First-principles data

InAlBP<sub>3</sub> (space group No. 156) by MS0 => m<sub>h</sub>* (harmonic average over directions) 0.312 m0
AlB2-type HfB<sub>2</sub> by rev-vdW-DF2 (remark: without LO-TO splitting) => highest-frequency Γ mode without LO–TO splitting 806 cm^-1
Ta<sub>5</sub>Cr (space group No. 12) by HSEsol => density of electronic states g(E) within roughly 0.2 eV on either side of the Fermi level 0.848 states/eV per atom
CaAs<sub>2</sub> (space group No. 11) by DFT-LDA => Hill-averaged shear modulus G<sub>H</sub> 27.78 GPa, Hill Young's modulus E<sub>H</sub> 71.10 GPa, Hill-averaged Poisson ratio 0.280, longitudinal sound speed in the polycrystalline material 4.281 km/s, aggregate shear-wave velocity V<sub>S</sub> 2.367 km/s, Θ<sub>D</sub> (elastic) 283.7 K
MnRuAs4 (space group P2/m) by DFT (PBEsol) => longitudinal sound speed in the polycrystalline material 6.116 km/s, aggregate shear-wave velocity V<sub>S</sub> 3.659 km/s, Θ<sub>D</sub> (elastic) 478.8 K
LuInS<sub>2</sub> (space group No. 194) by DFT (PBEsol) => E<sub>f</sub> -1.40 eV/atom
Co<sub>3</sub>NiF<sub>4</sub>Br<sub>4</sub> (space group No. 8) by r²SCAN+rVV10 => average distance between Co and its 3 nearest neighbours 2.075 Å, average distance between Ni and its 3 nearest neighbours 2.056 Å
LaHfSbO6 (space group P312) by r2SCAN meta-GGA => a-axis length 5.394 Å, unit-cell parameter c 5.153 Å, volumetric mass density 6.844 g/cm3, mean nearest-neighbour distance 2.056 Å